Task: estimate the PBE+D3 result for Al8S3Se5 (Pm) (+0.8% biaxial strain in the (001) plane) (remark: doubtful).
Answer: average electron effective mass 0.48 mₑ

Q: What does GGA-PBEsol give for Cd3ZnTe2Se2 (Cmm2) (+1.5% uniaxial strain along [010])?
A: The average electron effective mass is 0.06 mₑ.

Q: What does GGA-PBEsol give for C8Si7Sn (Cm)?
A: The average electron effective mass is 0.29 mₑ.

Task: estimate the PBEsol+D3 result for Ga5AlP2As4 (R3).
Answer: average electron effective mass 0.11 mₑ

Q: What does GGA-PBEsol give for K2TaAsO6 (Fm-3m)?
A: The average electron effective mass is 0.35 mₑ.

Task: estimate the r²SCAN result for Pb2F3Cl (R3m).
Answer: average electron effective mass 0.85 mₑ

Task: estimate the GGA-PBEsol result for In2N5Sc2Y (Immm) (+2% biaxial strain in the (100) plane).
Answer: average electron effective mass 0.39 mₑ

Task: estimate the SCAN result for S (P3_221).
Answer: average electron effective mass 1.34 mₑ